First-principles data

fluorinated monoclinic HfO2(-111), with 18.3 F per nm², Cl atom (bonded to Al, and to Hf of the surface) of intact adsorbed AlMe2Cl, coverage 0.76 per nm² by HSE06 ΔSCF on r2SCAN+rVV10 geometries (remark: not checked against measurements; the surface is metastable, as it has a lower form; a bond of the surface opens) -> core-level Cl 2p3/2 binding-energy shift relative to Cl bonded to Al in gaseous AlMe2Cl -0.02 eV
Al$_{2}$O$_{3}$(0001) (α phase, clean surface), Cl atom (bonded to Al of the surface) of intact adsorbed SiH3Cl, coverage 0.73 per nm² by r2SCAN ΔSCF on r2SCAN+rVV10 geometries (remark: not checked against measurements; partly dissociated, with a bond stretched by over 18%; at best metastable, as a reacted form is lower; a bond of the surface opens) -> chemical shift ΔE$_{b}$ of the chlorine 2p3/2 binding energy relative to chlorine bonded to silicon in SiH$_{3}$Cl vapour -1.83 eV, initial-state component of the Cl 2p3/2 binding energy shift with respect to Cl bound to Si in gaseous SiH$_{3}$Cl -0.47 eV, final-state term of ΔBE(Cl 2p3/2) vs. gas-phase SiH$_{3}$Cl (reference Cl bonded to Si) -1.36 eV